DFT results

Task: estimate the transition-state theory on RPBE result for isolated Mo(ads) on biaxially strained Al(111) (ε = −3%, compressive) (remark: not checked against measurements; the adatom is metastable, as it's lower once it enters or rearranges the surface; functionals disagree on its spin; the prefactor is assumed, and may be tenfold off).
Answer: adatom hop rate per path along the easy diffusion direction at 25 °C 2.9e+07 s⁻¹, adatom hop rate per path along the easy diffusion direction at 100 °C 4.3e+08 s⁻¹, adatom hop rate per path along the easy diffusion direction at 250 °C 1e+10 s⁻¹ and adatom hop rate per path along the easy diffusion direction at 400 °C 6.1e+10 s⁻¹

Q: What does transition-state theory on PBEsol give for isolated Pt(ads) on biaxially strained Rh(111) (ε = −1.5%, compressive) (remark: not checked against measurements)?
A: The adatom hop rate per path along the easy diffusion direction at 25 °C is 8.3e+08 s⁻¹, the adatom hop rate per path along the easy diffusion direction at 100 °C is 3.7e+09 s⁻¹, the adatom hop rate per path along the easy diffusion direction at 250 °C is 2.1e+10 s⁻¹ and the adatom hop rate per path along the easy diffusion direction at 400 °C is 5.4e+10 s⁻¹.

Task: estimate the transition-state theory on RPBE with r2SCAN+rVV10's prefactor result for a single Ru adatom on Au(111) under 3% of biaxial tension (remark: not checked against measurements; the adatom is metastable, as it's lower once it enters or rearranges the surface; only a scale, as the barrier is under 3 kT).
Answer: adatom hop rate per path along the easy diffusion direction at 25 °C 1.4e+11 s⁻¹, adatom hop rate per path along the easy diffusion direction at 100 °C 2.5e+11 s⁻¹, adatom hop rate per path along the easy diffusion direction at 250 °C 5e+11 s⁻¹ and adatom hop rate per path along the easy diffusion direction at 400 °C 7.3e+11 s⁻¹

Q: What does transition-state theory on PBEsol with r2SCAN+rVV10's prefactor give for one Sb adatom on Cl/Si(100)-(2×1) with Cl–Si–Si–Cl dimers (remark: the same calculation in r2SCAN+rVV10 missed its lab check on barriers; the adatom is metastable, as it's lower once it enters or rearranges the surface; only a scale, as the barrier is under 3 kT)?
A: The adatom hop rate per path along the easy diffusion direction at 25 °C is 2.3e+11 s⁻¹, the adatom hop rate per path along the easy diffusion direction at 100 °C is 2.7e+11 s⁻¹, the adatom hop rate per path along the easy diffusion direction at 250 °C is 3.3e+11 s⁻¹ and the adatom hop rate per path along the easy diffusion direction at 400 °C is 3.7e+11 s⁻¹.